{"formula": "Br/Si(100)-(2×1) (two Br per dimer, one on each atom)", "case": "one impact of a neutral 25 eV Ar atom, incident along the normal, on a line that passes 0.93 Å from Br 2.1 Å above the top and 0.70 Å from Si at the top, slab at 0 K, depths below the host's highest atom, negative above it", "xc": "r2SCAN molecular dynamics", "remark": "one trajectory, not a mean", "projectile KE after 38.5 fs [eV]": 10.83, "projectile KE after 47.4 fs [eV]": 10.97, "projectile KE after 69.7 fs [eV]": 2.28, "projectile KE after 97.2 fs [eV]": 1.90, "projectile KE after 117.9 fs [eV]": 2.00, "projectile KE after 159.9 fs [eV]": 2.03}
{"formula": "clean monoclinic HfO2(-111) surface", "case": "one impact of a neutral 5 eV F atom, incident along the normal, aimed at a point 0.1 Å from the highest Hf atom, on a line that passes 1.69 Å from O at the top and 0.10 Å from Hf 0.9 Å below the top, slab at 0 K, at the moment of the greatest force on the projectile", "xc": "r2SCAN molecular dynamics", "remark": "the total energy wasn't well conserved; one trajectory, not a mean", "E_kin of the projectile [eV]": 0.37}
{"formula": "pristine tungsten (100) surface", "case": "one impact of a neutral 15 eV He atom, projectile launched perpendicular to the surface, aimed to miss top-layer tungsten by 0.70 Å and tungsten 1.5 Å deep by 1.57 Å, 0 K substrate, depths taken from the highest host atom, negative above it", "xc": "r2SCAN molecular dynamics", "remark": "one trajectory, not a mean", "projectile KE after 16.6 fs [eV]": 12.50, "projectile KE after 24.4 fs [eV]": 13.50, "projectile KE after 32 fs [eV]": 13.90, "projectile KE after 42 fs [eV]": 14.28, "projectile KE after 49.4 fs [eV]": 14.37}
{"formula": "pristine platinum (111) surface", "case": "one impact of a neutral 6.8 eV Xe atom, 30° off-normal incidence, aimed along a line 1.38 Å from one top-layer Pt atom and 1.86 Å from another, substrate temperature 0 K, depths relative to the highest substrate atom, negative above it", "xc": "r2SCAN molecular dynamics", "remark": "one trajectory, not a mean", "projectile KE after 122.8 fs [eV]": 2.69, "projectile KE after 152.8 fs [eV]": 3.03, "projectile KE after 211.7 fs [eV]": 3.47, "projectile KE after 240.4 fs [eV]": 3.49, "projectile KE after 269.2 fs [eV]": 3.47, "projectile KE after 327 fs [eV]": 3.41}
{"formula": "monolayer of MoS2", "case": "one impact of a neutral 35 eV Ar atom, incident along the normal, aimed at a point 0.1 Å from the middle of the widest gap between the top atoms, on a line that passes 1.73 Å from S at the top and 1.87 Å from S at the top, slab at 0 K, depths below the host's highest atom, negative above it", "xc": "r2SCAN molecular dynamics", "remark": "one trajectory, not a mean", "projectile KE after 1 fs [eV]": 35.02, "projectile KE after 6 fs [eV]": 34.86, "projectile KE after 11 fs [eV]": 33.81, "projectile KE after 16.2 fs [eV]": 29.96, "projectile KE after 21.9 fs [eV]": 21.90, "projectile KE after 28.8 fs [eV]": 14.13}
{"formula": "amorphous SiO2 with 1.4 free OH per nm²", "case": "one impact of a neutral 25 eV Ar atom, incident along the normal, on a line that passes 0.34 Å from O 0.6 Å below the top and 1.46 Å from Si 1.2 Å below the top, slab at 0 K, at the moment of the greatest force on the projectile", "xc": "r2SCAN molecular dynamics", "remark": "the total energy wasn't well conserved; one trajectory, not a mean; a learned potential made the glass", "E_kin of the projectile [eV]": 10.43}
{"formula": "graphite cut parallel to the (0001) plane", "case": "one impact of a neutral 48 eV Ar atom, perpendicular incidence, nominal impact point 0.1 Å from the midpoint of the top layer's widest interatomic gap, incidence axis 1.32 and 1.36 Å from C atoms in that layer, T_s = 0 K, depth zero at the host's topmost atom and increasing into the bulk", "xc": "r2SCAN molecular dynamics", "remark": "one trajectory, not a mean", "projectile KE after 0.9 fs [eV]": 48.02, "projectile KE after 5.1 fs [eV]": 47.53, "projectile KE after 9.5 fs [eV]": 44.07, "projectile KE after 14.2 fs [eV]": 30.72, "projectile KE after 16.4 fs [eV]": 22.17, "projectile KE after 22.6 fs [eV]": 6.19}